{"formula": "Ba2MgAgAl4", "sg": "C2/m", "case": "-1.6% uniaxial strain along [010]", "xc": "r2SCAN+SOC", "average DOS within approximately ±0.2 eV of the Fermi level [states/eV per atom]": 0.581}
{"formula": "CoRuO3", "sg": "R-3", "xc": "DFT-r2SCAN", "remark": "doubtful", "average DOS within approximately ±0.2 eV of the Fermi level [states/eV per atom]": 0.282, "spin polarisation in the vicinity of the Fermi level [%]": 96.93, "maximum site-projected spin moment [Bohr magnetons]": 2.116}
{"formula": "Ba4Co2AuZn", "sg": "P-6m2", "case": "on the lattice of Ba4Rh2AuZn", "xc": "DFT-PBEsol", "average DOS within approximately ±0.2 eV of the Fermi level [states/eV per atom]": 1.118, "spin polarisation in the vicinity of the Fermi level [%]": -24.04, "maximum site-projected spin moment [Bohr magnetons]": 1.167}
{"formula": "GdIn2", "sg": "P6/mmm", "xc": "r2SCAN+SOC", "average DOS within approximately ±0.2 eV of the Fermi level [states/eV per atom]": 0.468, "maximum site-projected spin moment [Bohr magnetons]": 6.883, "max. abs. orbital moment on a single atom [Bohr magnetons]": 0.003}